Calculated properties

## p(2×2) asymmetric-dimer reconstruction of clean Ge(100), Cl atom (bonded to Ge of the surface) of reacted SiH3Cl (split into SiH3 (on Ge) and Cl (on Ge)), adsorption density 0.78 nm⁻²
r²SCAN on r²SCAN+rVV10 geometries results
remark: other products may be lower
ground-state Bader charge of Cl: -0.57 e
Bader atomic charge q(Cl) in the core-hole final state, hole charge counted: 0.07 e
ΔN_Bader of the adsorbate (core-hole state minus ground state, overestimates charge transfer): 0.29

## hexagonal silicon carbide (SiC) (P6₃mc), Nb substituting for Si at the 30° Si-core basal Shockley partial, 4H polytype, Burgers vector 1/3⟨1-100⟩, line along ⟨11-20⟩, glide plane (0001), core structure: glide set, with its core atoms paired along the line, one defect per 12.3 Å of line
HSE06 on r²SCAN geometries results
remark: the same calculation in r2SCAN missed its lab check in Si
Eb to the dislocation (q = +1, Eb > 0 attractive): 0.75 eV
Eb to the dislocation (q = 0, Eb > 0 attractive): 1.12 eV
Eb to the dislocation (q = -1, Eb > 0 attractive): 1.11 eV